Dy-doped polar orthorhombic HfO$_2$ (Pca2₁) with Dy on 6.25% of cation sites and charge-compensating vacancies on 1.56% of O sites (unstressed, disorder represented by a single Hf$_{30}$Dy$_2$O$_{63}$ quasirandom cell) was studied in DFT (LDA) (remark: not checked against measurements), where its mean optical dielectric constant equals 5.10.